- SnH₅C₂PO₃ [Cc, #9]: r2SCAN+rVV10 E_exf 12.1 meV Å⁻², exfoliation energy per atom 15 meV/atom, ionisation energy of the monolayer 5.68 eV
- AgMo6Se6 [C2/m]: r2SCAN+rVV10 calculated monolayer bandgap Eg 0.00 eV
- CdSnSCl₂ [Cmcm, #63]: r2SCAN+rVV10 1L electron affinity 3.02 eV, layer thickness between outermost atomic planes 4.85 angstrom, center-to-center distance between adjacent layers in the bulk 6.48 angstrom, nearest atom-pair distance across the interlayer gap 3.46 angstrom
- ScSbTe₃ [Pnma, #62], Sc-site vacancy, at the chemical potential limit most favorable to the defect: r2SCAN+rVV10 with HSE06 band edges formation energy (EF = Eg/2) 1.06 eV
- m-ZrO₂, pair made of Mg replacing Zr and Ga replacing Zr: DFT (r2SCAN) pair binding energy for Ga_Zr⁻¹ + Mg_Zr⁻² → (Ga_Zr–Mg_Zr)⁻³ (positive if bound) -0.17 eV
- Y₃Zn₄Ga₄ [Immm, #71], (121) surface plane, terminated by Zn over Ga: DFT (r2SCAN) surface energy σ 1.23 J m⁻²
- 2H-AgNiO₂ [P6₃/mmc, #194]: DFT (r2SCAN) μ0M 0.26 T, Fermi-level spin polarization 100 %
- Y₅Ir₃ [P6₃/mcm, #193], (101̄2) surface plane, terminated by Ir over Y: DFT (r2SCAN) work function Φ 3.07 eV